{"formula": "PdNi8CuSn2", "sg": "No. 156", "xc": "vdW-DF-cx", "theoretical band gap [eV]": 0.00}